first transition state in the aqueous cleavage of the B-O bond of B(OH)2-OSi(OH)3 (a cluster model of borosilicate glass) by OH⁻, 4 further explicit waters, etchant at 1 mol/L, associative path; at this point: B-O forms and H transfer by B3LYP-D4/C-PCM → interatomic distance r(B-O) for the bond to the departing group 1.403 Å, magnitude of the imaginary vibrational frequency 230 cm⁻¹, B···O distance for the bond being formed 1.913 Å, entering group–reaction centre–leaving group angle 101 °